titanium nickel germanide (TiNiGe) (Pnma), +1% uniaxial strain along [010] by r2SCAN → energy difference ΔE with respect to the unstrained lattice 0.786 meV per atom, axial stress under uniaxial loading (tensile positive) 1.851 GPa